Computed values

Sn2Ge2STe3 (R3m) (biaxially strained by +1.5% in the (0001) plane) was studied in LDA, where its ΔE vs. the undeformed cell equals 3.342 meV per atom and its direction-averaged in-plane stress σip (positive for tension) equals 1.330 GPa. MgZn3O4 (P-4m2) (biaxially strained by +1% in the (001) plane) was studied in PBEsol, where its ΔE vs. the undeformed cell equals 0.633 meV per atom and its direction-averaged in-plane stress σip (positive for tension) equals 0.908 GPa. CuAu-I ordered InGaAs2 (+2% [001] uniaxial strain) was studied in PET-OMat-S+D3(BJ) (machine-learned potential), where its ΔE vs. the undeformed cell equals 1.818 meV per atom and its longitudinal stress in uniaxial tension (+) or compression (−) equals 1.172 GPa. B2NP (P-4m2) (biaxially strained by -3% in the (110) plane) was studied in mBEEF, where its ΔE vs. the undeformed cell equals 30.20 meV per atom and its direction-averaged in-plane stress σip (positive for tension) equals -19.22 GPa. Within SCAN+rVV10, TiSiC2 (P-4m2) (+1.6% [100] uniaxial strain) is found to have a ΔE vs. the undeformed cell of 2.660 meV per atom and a longitudinal stress in uniaxial tension (+) or compression (−) of 4.777 GPa. Within PBEsol, BeHgZnS3 (Imm2) (+1.5% biaxial strain in the (100) plane, other dimensions held) is found to have a ΔE vs. the undeformed cell of 4.806 meV per atom and a direction-averaged in-plane stress σip (positive for tension) of 2.598 GPa. lead chloride (P21/m) (biaxially strained by +0.5% in the (100) plane) was studied in vdW-DF2, where its ΔE vs. the undeformed cell equals 0.163 meV per atom and its direction-averaged in-plane stress σip (positive for tension) equals 0.149 GPa. Al7P2As3Sb2 (R3m) (+3% biaxial strain in the (10-10) plane) was studied in r²SCAN, where its ΔE vs. the undeformed cell equals 19.20 meV per atom and its direction-averaged in-plane stress σip (positive for tension) equals 4.134 GPa. Within PBEsol, scheelite-type calcium molybdate (under uniaxial strain of +3% in the [110] direction, other dimensions fixed) is found to have a ΔE vs. the undeformed cell of 4.631 meV per atom and a longitudinal stress in uniaxial tension (+) or compression (−) of 3.632 GPa. Pb2Ti3O8 (C2/m) ((010) in-plane biaxial strain of +1.5%, no out-of-plane cell relaxation) was studied in PBEsol, where its ΔE vs. the undeformed cell equals 3.608 meV per atom and its direction-averaged in-plane stress σip (positive for tension) equals 2.666 GPa. digallium pentatelluride (I4/m) (-1.2% [001] uniaxial strain) was studied in PBEsol, where its ΔE vs. the undeformed cell equals 0.850 meV per atom and its longitudinal stress in uniaxial tension (+) or compression (−) equals -0.755 GPa. Au2HgGeTe4 (I-42m) (+1% [100] uniaxial strain) was studied in HISS, where its ΔE vs. the undeformed cell equals 0.352 meV per atom and its longitudinal stress in uniaxial tension (+) or compression (−) equals 0.364 GPa.